Relaxed structures from a DFT study of Mn on Si's site at the Frank partial of interstitial type in Si (Fd-3m)

They can include metastable forms and reference structures, such as a clean host or a free molecule. Learned potentials proposed many of the starting structures, and made any amorphous part.

The defect in the dipole's cell (MnSi623, net moment 3 μB), relaxed in r2SCAN:
624
Lattice="20.0514 -20.3168 -0.0005 20.2121 20.3168 -0.0013 0 0 15.3992" pbc="T T T"
Si 25.359 -12.392 0.019
Si 18.652 -9.762 0.017
Si 14.122 -9.159 0.003
Si 20.901 -9.01 0.037
Si 14.137 -6.769 0.042
Si 25.578 6.777 0.027
Si 18.799 9.025 0.038
Si 21.049 9.77 0.015
Si 14.336 12.405 0.024
Si 25.375 -10.048 0.054
Si 27.659 -9.518 0.096
Si 27.655 -7.135 0.109
Si 20.928 -6.658 0.073
Si 29.916 -6.548 0.119
Si 23.208 -5.968 0.091
Si 16.371 -5.896 0.065
Si 23.256 -3.591 0.125
Si 16.384 -3.516 0.115
Si 25.548 -2.884 0.147
Si 11.798 -2.812 0.12
Si 18.662 -2.736 0.122
Si 21.047 2.751 0.117
Si 27.952 2.828 0.089
Si 23.331 3.525 0.099
Si 16.454 3.606 0.135
Si 23.34 5.907 0.056
Si 16.497 5.983 0.096
Si 9.778 6.563 0.128
Si 18.777 6.673 0.074
Si 12.042 7.146 0.115
Si 12.039 9.53 0.098
Si 14.323 10.06 0.058
Si 29.929 -4.146 0.155
Si 25.585 -0.466 0.234
Si 18.715 -0.364 0.184
Si 20.992 0.378 0.178
Si 14.166 2.896 0.164
Si 9.757 4.165 0.175
Si 14.172 0.475 0.276
Si 11.91 -0.294 0.426
Si 27.863 0.33 0.375
Si 8.293 -1.339 1.477
Si 31.437 1.372 1.473
Si 6.005 -1.138 1.604
Si 33.726 1.156 1.61
Si 33.748 -1.104 1.732
Si 5.939 1.124 1.66
Si 3.828 1.954 1.746
Si 37.778 1.985 1.742
Si 22.081 18.35 1.742
Si 19.717 -19.146 1.754
Si 17.564 -15.992 1.843
Si 6.384 -4.77 1.842
Si 8.502 -3.635 1.841
Si 35.853 -1.946 1.764
Si 31.21 3.661 1.827
Si 33.335 4.761 1.812
Si 22.127 16.007 1.839
Si 19.933 19.159 1.766
Si 24.117 -16.064 1.873
Si 19.759 -15.204 1.859
Si 26.442 -13.253 1.943
Si 13.099 -13.224 1.856
Si 19.757 -12.873 1.899
Si 15.272 -12.233 1.886
Si 21.991 -12.145 1.92
Si 15.278 -9.874 1.923
Si 10.812 -9.573 1.89
Si 17.506 -9.018 1.945
Si 10.857 -7.194 1.888
Si 33.339 -4.748 1.925
Si 35.629 -4.245 1.885
Si 6.361 4.738 1.899
Si 28.862 7.192 1.866
Si 22.199 9.029 1.942
Si 28.898 9.578 1.88
Si 24.429 9.883 1.919
Si 17.701 12.168 1.917
Si 24.433 12.242 1.886
Si 19.939 12.883 1.901
Si 26.615 13.22 1.865
Si 19.933 15.213 1.862
Si 28.74 -10.44 2.026
Si 22.013 -9.809 1.959
Si 24.288 -9.181 1.981
Si 30.999 -7.488 2.032
Si 24.311 -6.817 2.014
Si 17.523 -6.655 1.984
Si 26.591 -6.2 2.038
Si 12.978 -6.03 1.97
Si 19.786 -5.88 2.001
Si 12.966 -3.594 2.034
Si 19.82 -3.515 2.04
Si 15.228 -2.735 2.046
Si 24.495 2.749 2.027
Si 19.891 3.531 2.038
Si 26.761 3.606 2.004
Si 19.921 5.896 2
Si 26.735 6.042 1.957
Si 13.109 6.21 2.043
Si 22.186 6.666 1.978
Si 15.39 6.83 2.019
Si 8.694 7.497 2.038
Si 15.411 9.194 1.986
Si 17.684 9.829 1.958
Si 10.954 10.448 2.025
Si 13.254 13.248 1.958
Si 26.63 -3.792 2.068
Si 28.907 -3.145 2.12
Si 22.111 -2.785 2.053
Si 22.153 -0.408 2.098
Si 17.572 0.424 2.116
Si 24.432 0.352 2.134
Si 17.6 2.801 2.061
Si 10.791 3.157 2.135
Si 13.071 3.802 2.079
Si 15.304 -0.339 2.172
Si 28.836 -0.706 2.393
Si 10.868 0.719 2.428
Si 8.813 -0.066 3.34
Si 30.876 0.078 3.319
Si 5.027 -1.929 3.552
Si 32.537 -1.582 3.64
Si 7.131 1.595 3.585
Si 34.66 1.942 3.586
Si 20.732 -18.344 3.69
Si 2.871 -1.16 3.659
Si 36.844 -1.145 3.691
Si 2.822 1.153 3.67
Si 36.807 1.168 3.671
Si 18.928 18.352 3.7
Si 20.83 -16.003 3.781
Si 23.047 -15.266 3.801
Si 16.471 -15.225 3.772
Si 23.078 -12.952 3.842
Si 16.435 -12.904 3.811
Si 18.647 -12.098 3.828
Si 11.963 -10.241 3.81
Si 9.708 -6.543 3.804
Si 5.18 -4.219 3.758
Si 9.725 -4.152 3.79
Si 32.249 -3.872 3.833
Si 7.442 3.878 3.821
Si 29.975 4.165 3.773
Si 34.519 4.231 3.752
Si 29.997 6.554 3.793
Si 32.135 7.707 3.786
Si 25.586 9.176 3.848
Si 27.749 10.239 3.808
Si 21.051 12.11 3.829
Si 27.788 12.606 3.792
Si 23.264 12.917 3.809
Si 16.615 12.96 3.849
Si 23.223 15.239 3.77
Si 16.644 15.273 3.812
Si 18.86 16.01 3.785
Si 25.358 -12.394 3.868
Si 25.373 -10.05 3.904
Si 18.652 -9.758 3.867
Si 27.658 -9.521 3.947
Si 14.12 -9.167 3.851
Si 20.9 -9.009 3.886
Si 14.136 -6.774 3.89
Si 20.925 -6.658 3.923
Si 23.203 -5.97 3.942
Si 16.371 -5.899 3.913
Si 23.329 3.529 3.947
Si 23.338 5.91 3.906
Si 16.498 5.984 3.947
Si 18.778 6.674 3.923
Si 25.574 6.783 3.88
Si 18.799 9.027 3.886
Si 12.038 9.526 3.947
Si 21.05 9.769 3.866
Si 14.323 10.054 3.913
Si 14.338 12.396 3.883
Si 27.654 -7.138 3.96
Si 29.918 -6.556 3.972
Si 29.936 -4.159 4.012
Si 23.248 -3.593 3.977
Si 16.385 -3.518 3.962
Si 25.534 -2.885 4
Si 11.797 -2.813 3.97
Si 18.664 -2.737 3.969
Si 18.719 -0.364 4.027
Si 21 0.379 4.017
Si 21.047 2.753 3.964
Si 27.904 2.827 3.953
Si 14.167 2.897 4.013
Si 16.455 3.607 3.984
Si 9.755 4.163 4.025
Si 9.776 6.56 3.978
Si 12.04 7.143 3.965
Si 25.53 -0.463 4.102
Si 14.172 0.474 4.124
Si 27.79 0.308 4.241
Si 11.91 -0.295 4.275
Si 8.29 -1.339 5.327
Si 31.383 1.354 5.313
Si 6.001 -1.138 5.456
Si 5.924 1.124 5.517
Si 33.667 1.157 5.49
Si 19.729 -19.147 5.621
Si 35.837 -1.942 5.615
Si 33.729 -1.103 5.574
Si 3.808 1.952 5.607
Si 37.795 1.984 5.614
Si 22.078 18.349 5.596
Si 19.931 19.159 5.623
Si 24.114 -16.067 5.724
Si 17.562 -15.991 5.694
Si 19.757 -15.204 5.71
Si 13.086 -13.208 5.716
Si 19.756 -12.873 5.75
Si 15.267 -12.23 5.738
Si 10.817 -9.585 5.738
Si 10.859 -7.203 5.736
Si 6.383 -4.774 5.693
Si 35.622 -4.242 5.732
Si 8.5 -3.636 5.691
Si 31.193 3.65 5.678
Si 6.359 4.736 5.749
Si 33.31 4.784 5.683
Si 28.848 7.208 5.73
Si 28.892 9.586 5.736
Si 24.432 12.243 5.738
Si 26.617 13.215 5.717
Si 19.935 15.215 5.714
Si 22.129 16.006 5.691
Si 26.44 -13.255 5.793
Si 21.99 -12.146 5.77
Si 15.275 -9.873 5.774
Si 22.011 -9.81 5.809
Si 24.286 -9.184 5.831
Si 17.503 -9.018 5.795
Si 17.52 -6.656 5.835
Si 12.979 -6.035 5.819
Si 33.328 -4.727 5.764
Si 26.726 6.043 5.811
Si 22.187 6.667 5.831
Si 22.199 9.03 5.794
Si 15.411 9.194 5.841
Si 17.686 9.822 5.813
Si 24.429 9.884 5.773
Si 17.705 12.157 5.777
Si 19.94 12.883 5.753
Si 13.25 13.263 5.803
Si 28.74 -10.442 5.875
Si 31 -7.494 5.882
Si 24.307 -6.82 5.863
Si 26.587 -6.203 5.887
Si 19.782 -5.882 5.851
Si 26.623 -3.796 5.917
Si 12.968 -3.596 5.883
Si 19.814 -3.518 5.89
Si 22.101 -2.788 5.904
Si 15.229 -2.736 5.895
Si 24.474 2.748 5.884
Si 17.601 2.8 5.91
Si 19.89 3.532 5.888
Si 26.736 3.606 5.871
Si 13.072 3.802 5.929
Si 19.921 5.898 5.852
Si 13.109 6.21 5.894
Si 15.39 6.83 5.871
Si 8.693 7.495 5.888
Si 10.955 10.444 5.875
Si 28.9 -3.152 5.967
Si 22.124 -0.41 5.954
Si 15.305 -0.34 6.019
Si 17.573 0.423 5.96
Si 24.389 0.351 5.995
Si 10.792 3.157 5.985
Si 28.812 -0.713 6.243
Si 10.873 0.719 6.276
Si 8.819 -0.066 7.186
Si 30.847 0.088 7.179
Si 5.024 -1.928 7.404
Si 7.142 1.596 7.427
Si 32.519 -1.567 7.494
Si 2.867 -1.159 7.513
Si 36.823 -1.137 7.543
Si 2.801 1.154 7.539
Si 36.775 1.176 7.527
Si 34.622 1.947 7.456
Si 20.703 -18.346 7.572
Si 20.826 -16.005 7.632
Si 16.469 -15.224 7.622
Si 5.178 -4.218 7.609
Si 9.727 -4.153 7.636
Si 29.967 4.164 7.624
Si 34.513 4.239 7.604
Si 29.996 6.553 7.646
Si 27.789 12.604 7.647
Si 23.221 15.241 7.624
Si 18.857 16.016 7.634
Si 18.911 18.359 7.553
Si 23.045 -15.268 7.65
Si 23.076 -12.953 7.692
Si 16.433 -12.903 7.66
Si 25.356 -12.396 7.719
Si 18.646 -12.099 7.678
Si 11.961 -10.239 7.669
Si 18.65 -9.759 7.717
Si 14.119 -9.167 7.704
Si 20.898 -9.011 7.736
Si 14.135 -6.774 7.741
Si 9.71 -6.546 7.651
Si 32.246 -3.86 7.684
Si 7.444 3.88 7.67
Si 25.576 6.78 7.74
Si 32.132 7.711 7.65
Si 18.799 9.027 7.743
Si 25.587 9.173 7.701
Si 21.05 9.77 7.718
Si 27.751 10.237 7.668
Si 21.05 12.112 7.682
Si 14.333 12.415 7.733
Si 23.263 12.919 7.661
Si 16.613 12.966 7.699
Si 16.642 15.279 7.66
Si 25.372 -10.052 7.754
Si 27.657 -9.522 7.796
Si 27.652 -7.141 7.808
Si 20.921 -6.661 7.773
Si 29.917 -6.56 7.818
Si 23.2 -5.974 7.791
Si 16.369 -5.9 7.764
Si 23.24 -3.598 7.827
Si 16.382 -3.519 7.813
Si 25.525 -2.892 7.849
Si 11.799 -2.814 7.818
Si 18.66 -2.738 7.82
Si 21.041 2.752 7.818
Si 27.894 2.824 7.81
Si 23.323 3.528 7.807
Si 16.456 3.605 7.834
Si 23.338 5.909 7.761
Si 16.499 5.981 7.797
Si 9.777 6.562 7.829
Si 18.778 6.674 7.776
Si 12.042 7.145 7.815
Si 12.039 9.528 7.798
Si 14.321 10.067 7.763
Si 29.934 -4.166 7.856
Si 25.503 -0.47 7.945
Si 18.706 -0.366 7.879
Si 20.978 0.379 7.87
Si 14.168 2.896 7.863
Si 9.757 4.164 7.875
Si 14.176 0.474 7.974
Si 11.914 -0.295 8.124
Si 27.755 0.3 8.081
Si 8.297 -1.339 9.173
Si 31.357 1.362 9.168
Si 6.01 -1.138 9.302
Si 33.708 -1.077 9.438
Si 5.944 1.124 9.359
Si 33.642 1.184 9.388
Si 3.834 1.955 9.446
Si 22.067 18.354 9.447
Si 19.659 -19.142 9.498
Si 17.554 -15.996 9.544
Si 6.385 -4.771 9.541
Si 8.503 -3.636 9.539
Si 35.816 -1.927 9.471
Si 37.699 1.98 9.506
Si 31.196 3.659 9.524
Si 33.322 4.771 9.546
Si 22.121 16.011 9.543
Si 19.916 19.164 9.476
Si 24.118 -16.062 9.572
Si 19.752 -15.209 9.559
Si 26.443 -13.251 9.643
Si 13.092 -13.217 9.576
Si 19.75 -12.877 9.601
Si 15.268 -12.233 9.59
Si 21.985 -12.149 9.62
Si 15.276 -9.875 9.627
Si 10.815 -9.577 9.592
Si 17.503 -9.019 9.646
Si 10.858 -7.197 9.587
Si 33.328 -4.695 9.622
Si 35.623 -4.229 9.579
Si 6.362 4.74 9.598
Si 28.862 7.189 9.596
Si 22.199 9.029 9.645
Si 28.899 9.575 9.595
Si 24.429 9.884 9.623
Si 17.699 12.172 9.633
Si 24.433 12.242 9.588
Si 19.937 12.888 9.603
Si 26.616 13.219 9.566
Si 19.926 15.22 9.567
Si 28.743 -10.436 9.726
Si 22.008 -9.814 9.658
Si 24.283 -9.188 9.68
Si 31.003 -7.486 9.731
Si 24.302 -6.827 9.713
Si 17.519 -6.657 9.685
Si 26.581 -6.212 9.735
Si 12.979 -6.032 9.669
Si 19.78 -5.884 9.702
Si 12.967 -3.595 9.733
Si 19.811 -3.52 9.741
Si 15.228 -2.735 9.746
Si 24.48 2.743 9.736
Si 19.889 3.53 9.741
Si 26.751 3.594 9.745
Si 19.921 5.895 9.703
Si 26.737 6.033 9.668
Si 13.11 6.21 9.743
Si 22.186 6.666 9.682
Si 15.39 6.83 9.718
Si 8.696 7.5 9.738
Si 15.411 9.194 9.685
Si 17.683 9.832 9.666
Si 10.958 10.45 9.725
Si 13.248 13.286 9.658
Si 26.611 -3.812 9.763
Si 28.886 -3.17 9.804
Si 22.098 -2.791 9.755
Si 22.108 -0.413 9.801
Si 24.365 0.347 9.835
Si 17.572 0.423 9.817
Si 17.599 2.8 9.762
Si 10.793 3.157 9.834
Si 13.072 3.802 9.779
Si 15.305 -0.339 9.872
Si 28.768 -0.749 10.052
Si 10.874 0.719 10.125
Si 8.821 -0.068 11.036
Si 30.788 0.049 10.996
Si 5.031 -1.929 11.248
Si 7.145 1.596 11.278
Si 20.743 -18.343 11.389
Si 32.542 -1.474 11.408
Si 2.877 -1.159 11.354
Si 36.815 -1.12 11.394
Si 2.83 1.153 11.368
Si 36.628 1.184 11.427
Si 18.902 18.365 11.407
Si 20.832 -16.001 11.479
Si 23.049 -15.262 11.499
Si 16.462 -15.245 11.474
Si 16.425 -12.918 11.513
Si 23.081 -12.947 11.541
Si 18.638 -12.107 11.529
Si 11.967 -10.225 11.518
Si 9.709 -6.542 11.502
Si 5.18 -4.218 11.457
Si 9.727 -4.151 11.487
Si 34.398 1.864 11.502
Si 7.445 3.88 11.52
Si 30.015 4.152 11.496
Si 34.515 4.18 11.462
Si 30.031 6.547 11.514
Si 32.143 7.732 11.502
Si 25.587 9.173 11.55
Si 27.748 10.242 11.514
Si 21.051 12.112 11.528
Si 27.788 12.608 11.494
Si 23.264 12.918 11.508
Si 23.223 15.241 11.469
Si 16.621 15.313 11.527
Si 18.846 16.022 11.488
Si 25.362 -12.388 11.568
Si 25.379 -10.043 11.604
Si 18.647 -9.765 11.567
Si 27.665 -9.509 11.647
Si 14.124 -9.158 11.554
Si 20.895 -9.017 11.586
Si 14.138 -6.768 11.591
Si 20.918 -6.667 11.624
Si 23.195 -5.982 11.641
Si 16.372 -5.896 11.615
Si 32.274 -3.797 11.556
Si 23.339 5.907 11.609
Si 16.498 5.983 11.646
Si 18.777 6.672 11.624
Si 25.576 6.779 11.585
Si 18.799 9.025 11.589
Si 12.039 9.53 11.648
Si 21.049 9.77 11.566
Si 14.323 10.061 11.607
Si 14.335 12.406 11.573
Si 16.606 12.989 11.558
Si 27.666 -7.123 11.659
Si 29.934 -6.537 11.667
Si 29.96 -4.132 11.701
Si 23.233 -3.611 11.679
Si 16.384 -3.516 11.664
Si 25.515 -2.912 11.697
Si 11.799 -2.812 11.669
Si 18.662 -2.737 11.672
Si 18.713 -0.364 11.735
Si 20.989 0.378 11.731
Si 21.044 2.75 11.669
Si 27.948 2.779 11.676
Si 14.167 2.896 11.714
Si 23.326 3.525 11.655
Si 16.454 3.606 11.684
Si 9.758 4.165 11.724
Si 9.778 6.563 11.678
Si 12.042 7.146 11.665
Si 25.462 -0.504 11.774
Si 14.174 0.474 11.826
Si 27.69 0.287 11.88
Si 11.912 -0.294 11.975
Si 30.355 1.357 12.94
Si 8.295 -1.339 13.024
Si 6.007 -1.137 13.152
Si 5.942 1.125 13.208
Si 19.727 -19.147 13.305
Si 35.764 -1.834 13.321
Si 3.831 1.955 13.294
Si 37.788 1.974 13.287
Si 22.085 18.348 13.288
Si 19.94 19.161 13.313
Si 24.117 -16.063 13.421
Si 17.568 -16.002 13.391
Si 19.759 -15.204 13.408
Si 13.107 -13.164 13.428
Si 19.757 -12.873 13.448
Si 15.282 -12.209 13.441
Si 10.814 -9.574 13.44
Si 10.858 -7.195 13.437
Si 6.385 -4.771 13.391
Si 35.587 -4.16 13.439
Si 8.502 -3.635 13.389
Si 33.692 -0.839 13.374
Mn 32.858 1.398 13.357
Si 31.328 3.566 13.354
Si 6.362 4.739 13.448
Si 33.367 4.837 13.376
Si 28.858 7.205 13.43
Si 28.897 9.585 13.437
Si 24.433 12.243 13.436
Si 19.938 12.885 13.449
Si 26.616 13.219 13.415
Si 19.932 15.217 13.409
Si 22.128 16.006 13.389
Si 26.444 -13.251 13.492
Si 21.992 -12.142 13.469
Si 15.287 -9.858 13.476
Si 22.016 -9.806 13.508
Si 24.293 -9.176 13.53
Si 17.511 -9.009 13.496
Si 17.524 -6.65 13.536
Si 12.979 -6.03 13.52
Si 33.322 -4.731 13.459
Si 26.741 6.03 13.506
Si 22.186 6.666 13.53
Si 22.199 9.029 13.493
Si 15.41 9.194 13.534
Si 17.684 9.826 13.51
Si 24.428 9.885 13.47
Si 17.702 12.163 13.473
Si 13.252 13.26 13.495
Si 28.742 -10.437 13.575
Si 31 -7.484 13.581
Si 24.318 -6.81 13.562
Si 26.603 -6.184 13.586
Si 19.785 -5.879 13.553
Si 26.649 -3.77 13.613
Si 12.967 -3.593 13.584
Si 19.816 -3.516 13.592
Si 28.941 -3.108 13.644
Si 22.103 -2.788 13.607
Si 15.228 -2.735 13.596
Si 24.491 2.739 13.58
Si 17.6 2.8 13.612
Si 19.889 3.531 13.59
Si 26.759 3.587 13.566
Si 13.071 3.802 13.629
Si 19.921 5.895 13.551
Si 13.109 6.21 13.593
Si 15.39 6.83 13.568
Si 8.696 7.499 13.587
Si 10.956 10.451 13.575
Si 22.134 -0.412 13.663
Si 15.304 -0.339 13.723
Si 24.404 0.341 13.7
Si 17.572 0.423 13.667
Si 10.792 3.157 13.684
Si 28.901 -0.613 13.863
Si 10.872 0.719 13.976
Si 31.078 0.117 14.849
Si 8.819 -0.068 14.887
Si 34.598 1.827 14.998
Si 5.03 -1.928 15.1
Si 7.143 1.595 15.129
Si 20.739 -18.343 15.237
Si 32.581 -1.664 15.212
Si 2.874 -1.159 15.205
Si 36.856 -1.142 15.237
Si 2.828 1.154 15.218
Si 36.78 1.164 15.195
Si 18.935 18.348 15.241
Si 20.832 -16.001 15.329
Si 23.049 -15.264 15.35
Si 16.464 -15.249 15.319
Si 5.18 -4.218 15.307
Si 9.726 -4.15 15.338
Si 30.039 4.14 15.279
Si 34.529 4.146 15.274
Si 30.024 6.537 15.328
Si 32.134 7.732 15.347
Si 27.788 12.609 15.344
Si 23.224 15.24 15.319
Si 16.63 15.303 15.343
Si 18.857 16.01 15.332
Si 16.43 -12.92 15.358
Si 23.08 -12.95 15.391
Si 18.643 -12.106 15.377
Si 11.962 -10.225 15.368
Si 9.708 -6.541 15.352
Si 32.248 -3.929 15.396
Si 7.444 3.88 15.37
Si 25.588 9.172 15.395
Si 27.747 10.243 15.361
Si 21.051 12.112 15.377
Si 23.264 12.918 15.358
Si 16.609 12.982 15.387
